Computed values

crystal	space group	system	theory	remark	substitution energy [eV]
monoclinic In₂GaBP₄	Pm, No. 6	Ge_P defect (site 4 of 4), 1 in 16	r2SCAN meta-GGA	-	0.51
perovskite barium stannate	-	Ru_Sn defect, 1 in 8	PET-OMat-S+D3(BJ) (machine-learned potential)	-	2.84
rhombohedral MoAl₅	R3̄c, No. 167	Hg_Al defect (next to 9 Al and 3 Mo), 1 in 40	r2SCAN+SOC	doubtful: it includes the strain energy of another functional's geometry	1.17
triclinic AlPS₃Se	P1, No. 1	Br_S defect (site 2 of 3), 1 in 18	r2SCAN meta-GGA	-	0.57